First-principles data

At the DFT (r2SCAN) level, Be on Al's site in alpha-Al2O3 (R-3c) (net spin 3 μB at charge +2 and 2 μB at charge +1) (remark: the spin is unsure; one charge would lose its carrier to a band; from an extrapolated curve; such barriers missed their lab check, and real ones can be far lower) shows a hole capture barrier from Marcus theory (initial charge state +1) of 0.28 eV. At the one-shot HSE06 on r²SCAN+rVV10 orbitals and geometries level, a free-standing ZrO2 slab (parent phase: polar orthorhombic Pca21, orientation: (101), cation layers: 12) (c as the polar axis, 1×2 slab, 1 O²⁻ removed from the negative side and placed on the positive side in each 74 Å² cell) (remark: not checked against measurements; rough, as the bare film leaves this phase) shows a (E − E_bare)/N for N charge pairs placed on the film's surfaces of 0.616 eV. At the HSE06 (relaxed in HSE06) level, one added water molecule (whole or as two hydroxyls) in amorphous Ga-Zn oxide (Ga:Zn = 2:1) (at a site beside a void where it rests at charge 0 as a whole molecule, with O bonded to Zn at 2.05 Å) (remark: a learned potential made the glass; not checked against measurements, and a related check on crystals missed; one site in one model) shows an energy of the hydroxyl pair with respect to the undissociated molecule of 0.22 eV. According to HSE06 on r²SCAN geometries, an O atom (bonded to 4 Zn; 2.90 Å from the defect) at an O vacancy (charge +2; the missing O was bonded to 1 In, 1 Ga and 1 Zn; nearest metals Zn at 1.9 Å, In at 2.2 Å, Zn at 2.5 Å, Ga at 3.1 Å and Zn at 3.4 Å) in a-InGaZnO4 obtained at a quenching rate of 270 K ps⁻¹ (remark: such values missed their lab check; a learned potential made the glass; includes a lasting rearrangement of the glass) has a ¹⁷O quadrupolar coupling constant C_Q of 2.44 MHz. According to PBE0-D3(BJ)//ωB97X-D3(BJ), the gas-phase dissociative ionization e⁻ + VO(OEt)3 → V(OEt)3⁺ + O + 2 e⁻ (remark: not checked against measurements) has a thermochemical threshold at 0 K of 12.31 eV. According to harmonic transition-state theory on optB88-vdW//rev-vdW-DF2, Hf(NH3)I4(ad) → Hf(NH2)(HI)I3(ad) on HfN(100) (Hf/N-terminated) (remark: the same calculation in rev-vdW-DF2 missed its lab check on barriers) has a log10 kf(200 °C) in s⁻¹ of -2.9, a log10 kf(300 °C) in s⁻¹ of -0.3, a log10 kf(400 °C) in s⁻¹ of 1.5 and a log10 kb(300 °C) in s⁻¹, backward reaction of 9.8. According to optB88-vdW//rev-vdW-DF2, the reaction Zr(CH3O)(MeCp)2* → Zr(MeCp)2* + CH3O* on Al-terminated D023-ZrAl3(110) (remark: this method puts whole depositions too far uphill) has a reaction energy at infinite separation of the adsorbed species of 0.21 eV. According to harmonic transition-state theory on optB88-vdW//rev-vdW-DF2, the reaction Co(acac)2* → Co(acac)* + acac* on Co/Si-terminated CoSi(100) precovered with 20.5 Co per nm² (1.56 nm² cell, acac: acetylacetonate) (remark: the same calculation in rev-vdW-DF2 missed its lab check on clean surfaces' barriers; only an estimate, as no saddle converged; may be too fast, as any rise to the separated fragments isn't counted) has a log10 kf(200 °C) in s⁻¹ of -2.3, a log10 kf(300 °C) in s⁻¹ of 0.3, a log10 kf(400 °C) in s⁻¹ of 2.2 and a log10 γ at 300 °C, γ = reaction probability per gas-surface collision of 0.0. At the HSE06-D3(BJ)//r²SCAN+rVV10 level, the etch reaction MgF2(s) + 2 iPrOH(g) → Mg(OiPr)2(g) + 2 HF(g) of solid MgF2 (P42/mnm) (remark: only r2SCAN+rVV10 has a lab check's verdict) shows an overall reaction energy, normalised to the number of atoms removed of 5.50 eV. At the DFT (r2SCAN) level, Bi diffusion via vacancies in TiSi2 (Cmcm) (Si-site substitution plus Si vacancy, a < c < b cell convention) (remark: not checked against measurements; activation energies built on it missed their lab check) shows a migration barrier within the (010) plane of 1.37 eV, an upper-bound activation energy for migration in three dimensions of 2.97 eV and a highest transition-state energy among the impurity hops, referenced to the ground-state impurity–vacancy complex of 0.58 eV. According to HSE06 on r²SCAN geometries, an O atom (bonded to 3 In and 1 Zn; 3.39 Å from the defect) at an O vacancy holding one H (charge +1; as H on metal; the missing O was bonded to 4 In; nearest metals In at 2.0 Å, In at 2.2 Å, In at 2.2 Å, In at 2.3 Å and Ga at 3.3 Å) in amorphous In-Ga-Zn oxide (In:Ga:Zn = 3:2:1) (remark: such values missed their lab check; a learned potential made the glass; the sign means little, as η is near 1) has a ¹⁷O quadrupolar coupling constant C_Q of -1.40 MHz. At the LDA on r²SCAN+rVV10 geometries level, a shorted capacitor of polar (Pca21) Hf0.5Zr0.5O2 (001) between Ta-ended TaN(111) electrodes (8 cation planes thick, ordered alloy, rock-salt TaN strained to fit the film, abrupt single-domain model, polarization counted from cubic fluorite, with 1/2 N added for each outermost cation at its top interface) (remark: not checked against measurements; an electrode reconstructed) shows a change in mean electron barrier of both interfaces on polarization reversal (Pup − P_down) of -0.40 eV and an areal energy difference ΔE/A (polarised up minus polarised down) of 0.49 J/m². According to HSE06 on r²SCAN geometries, an O atom (bonded to 1 In and 2 Ga; 3.44 Å from the defect) at interstitial H (charge +1; as a hydroxyl; nearest metals Ga at 2.5 Å, Ga at 2.6 Å, In at 2.8 Å, Ga at 2.8 Å and In at 2.9 Å) in amorphous In-Ga mixed oxide with a molar In-to-Ga ratio of 1:5 (remark: such values missed their lab check; a learned potential made the glass) has a ¹⁷O quadrupolar coupling constant C_Q of 4.80 MHz. According to PBEsol on r²SCAN geometries, the recoil ejection of RuO from the surface of initially adsorbate-free Ru(0001) slab with O added at an areal density of 11.9 nm⁻² (collective kick of the RuO unit (shared ligands in) along the surface normal, outward, 9 Ru–Ru, 2 Ru–O and 2 O–Ru bonds to the surface, Ru at −1.20 Å relative to the highest atom, 0.76 nm² cell, 0 K) (remark: the same calculation in r2SCAN missed its lab check on differences between elements' cohesive energies) has an E_removal (neutral RuO to infinite separation, unrelaxed) of 11.43 eV. At the hybrid DFT (HSE06) level, Zn incorporated on the Al sublattice complexed with Hf incorporated on the Al sublattice in w-AlN (charge +1, spin 1/2, about Cs symmetry, nucleus: Hf with 5 N at 2.02 to 2.94 Å, part of the defect, 4.98 Å from the atom with the most spin) (remark: the isotropic part lacks core polarization) shows an isotropic hyperfine coupling constant of ¹⁷⁷Hf of 9.83 MHz and a ¹⁷⁷Hf anisotropic hyperfine parameter b (A∥ = a + 2b) of 0.98 MHz. According to DFT (PBEsol), the band of the bend of OH bonded to Si (mixed with the rock of CH3 bonded to Si; Si-O stretch of OH bonded to Si; 2 modes per cell) at the reacting site after the step O-H* + SiMe3(NMe2) → O-SiMe3* + HNMe2 on SiO2(101) (α-cristobalite, 4.9 single silanols/nm²) (cell covering 1.6 square nanometres) (remark: such values missed their lab check in r2SCAN+rVV10; the product may have lower forms) has an intensity-weighted centroid of the harmonic frequencies of 878 cm-1. At the CCSD(T)//ωB97X-D3(BJ) (ωB97X-V for some structures) level, the gas-phase ligand exchange ReCl5 + Zn(C2H5)2 → Re(C2H5)Cl4 + Zn(C2H5)Cl (remark: not checked against measurements; strong spin-orbit coupling is left out) shows a molar reaction enthalpy ΔrH at T = 298 K of -122.0 kJ mol⁻¹. At the rev-vdW-DF2 level, the reaction CHCHCCHCCH* + O* → CHCHCCHCC* + OH* on Ir(100) (remark: not checked against measurements) shows a reaction energy at infinite separation of the adsorbed species of 0.16 eV. At the PBEsol ΔSCF on r²SCAN+rVV10 geometries level, a Si atom (bonded to 3 H and Si; 2.2 Å above the adsorbate-free surface's top heavy atom) of intact adsorbed Si2H6 on fluorinated monoclinic HfO2(-111), with 18.3 F per nm² (coverage 0.76 per nm²) (remark: its lab check passed, but had no case like this; the surface is metastable, as it has a lower form) shows an EB(Si 2p3/2) (adsorbate-free surface E_vac = 0, calibrated to one experimental line) of 106.33 eV. According to HSE06 on r²SCAN geometries, Fe interstitial at the 90° Shockley partial dislocation in Ge (Fd-3m) (Burgers vector 1/6⟨112⟩, line along ⟨110⟩, glide plane (111), core structure: glide set, with the double-period reconstruction, one defect per 16.1 Å of line) (remark: the same calculation in r2SCAN missed its lab check in Si; an electronic state is unsure) has an Eb to the dislocation (Eb > 0 attractive), EF − E_VBM = 0.04 eV of 0.25 eV and an Eb to the dislocation (Eb > 0 attractive), EF − E_VBM = 0.61 eV of 0.43 eV. At the optB86b-vdW level, AbC/AbC-stacked SnSSe over SnS2 (Se, Sn and S planes from the bottom up) (stacking listed bottom to top, anions in uppercase, layers strained to a common in-plane lattice constant) (remark: not checked against measurements) shows a ΔV (top vacuum − bottom vacuum) of -210.2 mV, an interlayer shear frequency ωS in the rigid-layer model of 19.8 cm-1 and a layer-breathing phonon frequency with the layers treated as rigid of 30.5 cm-1. At the r²SCAN+rVV10//rev-vdW-DF2 level, the surface step CpRh(cod)* → Rh(cyclo[CCHCHCHCH])(cod)* + H* on the Rh(100) surface (cod: 1,5-cyclooctadiene) (remark: this method puts whole depositions too far uphill; an adsorbate's ring lies on the surface, and has nearly left its metal) shows a reaction energy at infinite separation of the adsorbed species of -2.53 eV. At the rev-vdW-DF2 level, Nb 6-mer on Si(111) with a complete CH3 termination of one CH3 on every top Si atom (best structure from the search, no reaction with the substrate) (remark: the same calculation in r2SCAN+rVV10 missed its lab check; an atom lies within the surface; may include a change of the surface itself; includes the cost of raising sunken adatoms to the surface; rests on an intact structure that is metastable against reacting with the surface) shows a binding energy per atom relative to isolated adatoms (positive = bound) of 1.28 eV and an energy required to detach a single atom from the cluster onto the bare surface as an isolated adatom of 2.34 eV. At the HSE06-D3(BJ)//r²SCAN+rVV10 level, the reaction O-H* + SnI4 → O-SnI3* + HI (first ligand exchange) on OH-covered bixbyite In2O3(111), bridging OH site density 3.4 per nm² (cell cross-section 1.78 nm² parallel to the surface) (remark: not checked against measurements) shows an adsorption energy prior to reaction, negative for binding of -2.11 eV, a ΔE_rxn from the separated reactants to the separated products of -0.07 eV, a ΔE_rxn from the separated reactants to the separated products, at the most favourable site found of -0.55 eV, a reaction energy ΔE, separated reactants → adsorbed products (before desorption) of -0.57 eV and an E_des of the gaseous product of 0.50 eV. According to DFT (r2SCAN), an O atom (bonded to 1 In and 2 Ga at 1.85 to 2.14 Å) in amorphous mixed oxide of indium, gallium and zinc in the atomic proportions 1:4:1 (defect-free, melt-quenched sample 5) (remark: such values missed their lab check; a learned potential made the glass) has a ¹⁷O quadrupolar coupling constant C_Q of 5.72 MHz and an asymmetry parameter of the nuclear quadrupole interaction of 0.81. At the r²SCAN-D4//ωB97X-D3(BJ) level, the reactant-side complex (gas-phase ligand exchange, AlH(CH3)2 + TiCl4 → AlH(CH3)Cl + Ti(CH3)Cl3) (singlet state) (remark: not checked against measurements) shows a H_rel (298 K, separated reactants as zero) of -83.3 kJ mol⁻¹. At the DFT (r2SCAN) level, Ir incorporated on the Ti sublattice in TiSi (Pnma) shows a Bader charge on Ir of -1.17 e, a μ(Ir) of 0 μ_B, a trace of the relaxation volume tensor of -2.5 Å3, a d_min(Ir-Si) of 2.50 Å and a d_min(Ir-Ti) of 3.20 Å. At the r²SCAN-D4//ωB97X-D3(BJ) level, the gas-phase dissociative ionization e⁻ + SeMe(NiPr2) → Se(NiPr2) + CH3⁺ + 2 e⁻ (remark: not checked against measurements) shows a thermochemical threshold at 0 K of 12.01 eV. According to DFT (r2SCAN), MoP (P-6m2) (WC-type crystal, [0001] tensile test, cell otherwise free to relax) has a lateral strain ε_lat parallel to [2-1-10] at 1% axial extension of -0.3 %, a lateral strain ε_lat parallel to [2-1-10] at 2.5% axial extension of -0.7 %, a lateral strain ε_lat parallel to [2-1-10] at 5% axial extension of -1.4 %, a lateral strain ε_lat parallel to [2-1-10] at 7.5% axial extension of -2.1 %, a lateral strain ε_lat parallel to [2-1-10] at 10% axial extension of -3.0 % and a lateral strain ε_lat parallel to [2-1-10] at 12.5% axial extension of -4.0 %. According to rev-vdW-DF2, CH3OH on Mo(321) with 1.2 preadsorbed C6H6 per nm² (1.67 nm² of surface per periodic cell) (remark: this method missed its lab check on clean surfaces) has a ΔE_ads (negative for stable adsorption) of -0.98 eV. According to DFT (r2SCAN), an O atom (neighbours Zn at 1.94 Å (which has 4 O), Zn at 1.98 Å (4 O), In at 2.21 Å (6 O), In at 2.26 Å (5 O); 2.57 Å from the defect) at interstitial H (charge -1; as H on metal; nearest metals Zn at 1.7 Å, In at 2.0 Å, Zn at 2.5 Å, Zn at 3.2 Å and In at 3.3 Å) in amorphous In-Zn oxide (In:Zn = 5:1) (remark: such values missed their lab check; a learned potential made the glass; usually not the lowest form at this charge) has a ¹⁷O quadrupolar coupling constant C_Q of -1.96 MHz and an asymmetry parameter of the nuclear quadrupole interaction of 0.28. At the DFT (r2SCAN) level, N on O's site next to S on O's site in wurtzite ZnO (P63mc) (in its lowest form at each charge) (remark: not checked against measurements) shows a minimum principal component of the elastic dipole tensor, charge state +1, Fermi level at the valence band maximum (positive for expansion) of 5.4 eV, a second-largest principal value of the elastic dipole tensor Pij at q = +1 with the Fermi level at the valence band edge (positive sign for expansion) of 17.2 eV and a largest principal value of the elastic dipole tensor in charge state +1 with the Fermi level at the VBM (positive for lattice expansion) of 17.9 eV.